Computed values

Crystal; Symmetry; Theory; Enthalpy of formation [eV/atom]
CsSnFBr2; P21/m; WC; -1.75
barium aluminum indium oxide (Ba₂Al₃InO₈); No. 143; PBEsol; -2.74